Simulation summary

Calculations on the reaction Si-O + H2O → Si-OH + H-O of one molecule with one Si-O bond in a-Y₂Si₂O₇ (at one 1.57 Å bond between the attacked Si (bonded to 4 O) and the leaving O (bonded to 1 Si and 1 Y, bond angle 139°), selected for its low transition state) with transition-state theory on r2SCAN+rVV10 (remark: not checked against measurements; a learned potential made the glass; other bonds change too; may be several orders of magnitude too high; the search is unsure in glasses with a metal; the highest of 2 saddles; rough, as the saddle's unstable mode wasn't resolved; the attacked bond doesn't fully break; includes a lasting rearrangement of the glass; a higher saddle may lie on the way; no tunnelling or back reaction) yield a base-10 logarithm of the per-bond reaction rate in s⁻¹ under equilibrium with the gas phase (p = 1 bar, T = 25 °C) of -5.2.
With transition-state theory on r2SCAN+rVV10, we obtain for the reaction Si-O + NH3 → Si-NH2 + H-O of one molecule with one Si-O bond in a-SiO₂ (a single typical 1.61 Å bond between the attacked Si (bound to 4 O) and the leaving O (bound to 2 Si, bond angle 158°)) (remark: not checked against measurements; a learned potential made the glass; other bonds change too; may be several orders of magnitude too high; no tunnelling or back reaction) a base-10 logarithm of the per-bond reaction rate in s⁻¹ under equilibrium with the gas phase (p = 1 bar, T = 25 °C) of -24.7.
Calculations on the reaction Ti-O + H2O → Ti-OH + H-O of one molecule with one Ti-O bond in amorphous SrTiO3 (at one 1.76 Å bond picked for a low transition state, with the attacked Ti bonded to 5 O, and the leaving O to 1 Ti and 2 Sr at angles of 96° and 141° to the bond) with transition-state theory on r2SCAN+rVV10 (remark: not checked against measurements; a learned potential made the glass; other bonds change too; may be several orders of magnitude too high; the search is unsure in glasses with a metal; the attacked bond doesn't fully break; no tunnelling or back reaction) yield a base-10 logarithm of the per-bond reaction rate in s⁻¹ under equilibrium with the gas phase (p = 1 bar, T = 25 °C) of 12.1.
With transition-state theory on r2SCAN+rVV10, we obtain for the reaction In-O + H2O → In-OH + H-O of one molecule with one In-O bond in amorphous In2O3 (at one 2.23 Å bond picked as typical, with the attacked In bonded to 6 O, and the leaving O to 4 In at angles of 101°, 103° and 114° to the bond) (remark: not checked against measurements; a learned potential made the glass; other bonds change too; the search is unsure in glasses with a metal; rough, as the saddle's unstable mode wasn't resolved; includes a lasting rearrangement of the glass; no tunnelling or back reaction) a base-10 logarithm of the per-bond reaction rate in s⁻¹ under equilibrium with the gas phase (p = 1 bar, T = 400 °C) of -5.9 and a base-10 logarithm of the per-bond reaction rate in s⁻¹ under equilibrium with the gas phase (p = 1 bar, T = 900 °C) of -1.6.
With transition-state theory on r2SCAN+rVV10, we obtain for the reaction Al-O + H2 → Al-H + H-O of one molecule with one Al-O bond in a-Al₂O₃ (a single typical 1.79 Å bond between the attacked Al (bound to 5 O) and the leaving O (bound to 3 Al, angles to the bond 121° and 129°)) (remark: not checked against measurements; a learned potential made the glass; the search is unsure in glasses with a metal; rough, as the saddle's unstable mode wasn't resolved; the attacked bond doesn't fully break; a higher saddle may lie on the way; no tunnelling or back reaction) a base-10 logarithm of the per-bond reaction rate in s⁻¹ under equilibrium with the gas phase (p = 1 bar, T = 400 °C) of -14.9 and a base-10 logarithm of the per-bond reaction rate in s⁻¹ under equilibrium with the gas phase (p = 1 bar, T = 900 °C) of -6.0.
With transition-state theory on r2SCAN+rVV10, we obtain for the reaction Si-C + H2O → Si-OH + H-C of one molecule with one Si-C bond in amorphous hydrogenated silicon carbonitride (a-SiCN:H) containing 21 at.% hydrogen (Si₄₆N₃₂C₂₆H₂₈ model) (1.92 Å bond selected for a low-energy activated complex, first shell of 2 N and 2 C for the attacked Si, 1 H and 3 Si for the leaving C, Si–C–neighbor angles 84°, 111°, 113°) (remark: not checked against measurements; the glass is a bond-switching model; other bonds change too; this glass's gap and easiest reactions may be those of defects; may be several orders of magnitude too high; the highest of 2 saddles; rough, as the saddle's unstable mode wasn't resolved; a higher saddle may lie on the way; counted from a lower form of the glass; no tunnelling or back reaction) a base-10 logarithm of the per-bond reaction rate in s⁻¹ under equilibrium with the gas phase (p = 1 bar, T = 25 °C) of -3.9.
Calculations on the reaction Si-Si + HF → Si-F + H-Si of one molecule with one Si-Si bond in a-Si:H (10% H, H₁₂Si₁₀₈ cell) (at one representative 2.37 Å bond, attacked Si coordinated to 4 Si, leaving Si coordinated to 4 Si at 90°, 96° and 116° to that bond) with transition-state theory on r2SCAN+rVV10 (remark: not checked against measurements; a learned potential made the glass; some cells of the glass have a lower form; may be several orders of magnitude too high; the highest of 2 saddles; no tunnelling or back reaction) yield a base-10 logarithm of the per-bond reaction rate in s⁻¹ under equilibrium with the gas phase (p = 1 bar, T = 25 °C) of -14.1.
Calculations on the reaction Nb-O + H2O → Nb-OH + H-O of one molecule with one Nb-O bond in a-Nb₂O₅ (a single typical 2.05 Å bond between the attacked Nb (bound to 7 O) and the leaving O (bound to 2 Nb, bond angle 110°)) with transition-state theory on r2SCAN+rVV10 (remark: not checked against measurements; a learned potential made the glass; other bonds change too; may be several orders of magnitude too high; the search is unsure in glasses with a metal; the attacked bond doesn't fully break; no tunnelling or back reaction) yield a base-10 logarithm of the per-bond reaction rate in s⁻¹ under equilibrium with the gas phase (p = 1 bar, T = 25 °C) of -11.7.
With transition-state theory on r2SCAN+rVV10, we obtain for the reaction Si-N + H2O → Si-OH + H-N of one molecule with one Si-N bond in amorphous Si₄₀O₄₀N₁₈C₁₀H₁₄ cell representing SiOCN with 11 at.% H (attack at Si bearing 2 O and 2 N, one 1.76 Å bond chosen as representative, leaving N attached to 3 Si with its other bonds 119° and 124° from it) (remark: not checked against measurements; the glass is a bond-switching model; may be several orders of magnitude too high; includes a lasting rearrangement of the glass; no tunnelling or back reaction) a base-10 logarithm of the per-bond reaction rate in s⁻¹ under equilibrium with the gas phase (p = 1 bar, T = 25 °C) of -21.7.
Calculations on the reaction Ge-O + H2O → Ge-OH + H-O of one molecule with one Ge-O bond in a-GeO₂ (a single typical 1.75 Å bond between the attacked Ge (bound to 4 O) and the leaving O (bound to 2 Ge, bond angle 122°)) with transition-state theory on r2SCAN+rVV10 (remark: not checked against measurements; a learned potential made the glass; other bonds change too; may be several orders of magnitude too high; the attacked bond doesn't fully break; no tunnelling or back reaction) yield a base-10 logarithm of the per-bond reaction rate in s⁻¹ under equilibrium with the gas phase (p = 1 bar, T = 25 °C) of -8.1.
Calculations on the reaction Mg-O + HF → Mg-F + H-O of one molecule with one Mg-O bond in a-MgSiO₃ (at one 2.02 Å bond picked for a low product, with the attacked Mg bonded to 5 O, and the leaving O to 1 Si and 2 Mg at angles of 91° and 137° to the bond) with transition-state theory on r2SCAN+rVV10 (remark: not checked against measurements; a learned potential made the glass; other bonds change too; the search is unsure in glasses with a metal; rough, as the saddle's unstable mode wasn't resolved; a higher saddle may lie on the way; counted from a lower form of the glass; no tunnelling or back reaction) yield a base-10 logarithm of the per-bond reaction rate in s⁻¹ under equilibrium with the gas phase (p = 1 bar, T = 400 °C) of 5.0 and a base-10 logarithm of the per-bond reaction rate in s⁻¹ under equilibrium with the gas phase (p = 1 bar, T = 900 °C) of 5.6.
With transition-state theory on r2SCAN+rVV10, we obtain for the reaction Hf-O + NH3 → Hf-NH2 + H-O of one molecule with one Hf-O bond in a-HfO₂ (one representative bond of length 2.2 Å between the attacked Hf (bound to 6 O) and the departing O (bound to 4 Hf, at 99°, 102° and 105° to the bond)) (remark: not checked against measurements; a learned potential made the glass; other bonds change too; may be several orders of magnitude too high; the search is unsure in glasses with a metal; the attacked bond doesn't fully break; no tunnelling or back reaction) a base-10 logarithm of the per-bond reaction rate in s⁻¹ under equilibrium with the gas phase (p = 1 bar, T = 25 °C) of -37.6.
Calculations on the reaction Si-O + H2O → Si-OH + H-O of one molecule with one Si-O bond in amorphous CaMgSi2O6 (at one 1.7 Å bond picked for a low transition state, with the attacked Si bonded to 5 O, and the leaving O to 2 Si at an angle of 126° to the bond) with transition-state theory on r2SCAN+rVV10 (remark: not checked against measurements; a learned potential made the glass; other bonds change too; the search is unsure in glasses with a metal; no tunnelling or back reaction) yield a base-10 logarithm of the per-bond reaction rate in s⁻¹ under equilibrium with the gas phase (p = 1 bar, T = 400 °C) of 6.2 and a base-10 logarithm of the per-bond reaction rate in s⁻¹ under equilibrium with the gas phase (p = 1 bar, T = 900 °C) of 5.5.
With transition-state theory on r2SCAN+rVV10, we obtain for the reaction Ta-O + NH3 → Ta-NH2 + H-O of one molecule with one Ta-O bond in amorphous Ta2O5 (at one 2.02 Å bond picked as typical, with the attacked Ta bonded to 6 O, and the leaving O to 2 Ta at an angle of 167° to the bond) (remark: not checked against measurements; a learned potential made the glass; other bonds change too; may be several orders of magnitude too high; the search is unsure in glasses with a metal; rough, as the saddle's unstable mode wasn't resolved; the attacked bond doesn't fully break; a higher saddle may lie on the way; no tunnelling or back reaction) a base-10 logarithm of the per-bond reaction rate in s⁻¹ under equilibrium with the gas phase (p = 1 bar, T = 25 °C) of -31.1.
With transition-state theory on r2SCAN+rVV10, we obtain for the reaction Zr-O + NH3 → Zr-NH2 + H-O of one molecule with one Zr-O bond in a-ZrO₂ (for cleavage of one 2.03 Å bond selected for a low transition-state energy, where the attacked Zr has 7 O neighbors and the departing O has 3 Zr neighbors, with angles of 106° and 110° to the bond at that O) (remark: not checked against measurements; a learned potential made the glass; other bonds change too; the search is unsure in glasses with a metal; the attacked bond doesn't fully break; no tunnelling or back reaction) a base-10 logarithm of the per-bond reaction rate in s⁻¹ under equilibrium with the gas phase (p = 1 bar, T = 400 °C) of 2.9 and a base-10 logarithm of the per-bond reaction rate in s⁻¹ under equilibrium with the gas phase (p = 1 bar, T = 900 °C) of 3.7.
With transition-state theory on r2SCAN+rVV10, we obtain for the reaction Si-O + H2O → Si-OH + H-O of one molecule with one Si-O bond in a-Hf₂Si₂O₅N₂ (for one representative 1.59 Å Si–O bond, attacked Si coordinated by 3 O and 1 N, leaving O by 2 Si, Si–O–Si angle 171°) (remark: not checked against measurements; a learned potential made the glass; other bonds change too; the search is unsure in glasses with a metal; the highest of 2 saddles; rough, as the saddle's unstable mode wasn't resolved; the attacked bond doesn't fully break; a higher saddle may lie on the way; no tunnelling or back reaction) a base-10 logarithm of the per-bond reaction rate in s⁻¹ under equilibrium with the gas phase (p = 1 bar, T = 400 °C) of -7.9 and a base-10 logarithm of the per-bond reaction rate in s⁻¹ under equilibrium with the gas phase (p = 1 bar, T = 900 °C) of 0.2.